PbSnS2 (space group R-3m, rhombohedral), neutral S-on-Sn antisite (SSn), 32-site supercell, all Δμ = 0 relative to the elemental phases
functional: PET-OMat-S (machine-learned potential)
E_f: 2.3 eV

Fe4Co3NiB4 (space group Amm2), neutral Fe vacancy (site 2 of 3), 36-atom cell, from the pure elements
functional: SevenNet-l3i5 (machine-learned potential)
E_f: 2.0 eV